DFT (r2SCAN) predicts that the (100) surface plane of hafnium nitride Hf5N4 (#87) (7.1 Å film) has a surface energy of 2.26 J/m2.

DFT (LDA) predicts that a 2D slab of As2O3 (#5) (1 layer) has a calculated band-gap energy of 3.97 eV. When bulk As2O3 (monoclinic, P21/c) is measured, the band gap is 4.0 eV.